We ran rev-vdW-DF2 on the band of the C-C stretch of CH bonded to two C and Hf (the lower in wavenumber of 2 such; 2 modes per cell) at the reacting site after the step O-Hf(C5H5)2Cl* + H2O → O-Hf(C5H5)2(OH)* + HCl (earlier: HfCp2Cl2 binds at O-H and loses Cl as HCl) on SiO2(101) (α-cristobalite, 4.9 single silanols/nm²) (1.6 nm² cell) (remark: such values missed their lab check in r2SCAN+rVV10; the product may have lower forms) and found that its harmonic wavenumber (intensity-weighted mean) is 1128 cm-1.